At the r2SCAN+U level, MnBa2Ge2O7 (No. 113) shows a G-modulus of 32 GPa and a Young's modulus E of 84 GPa.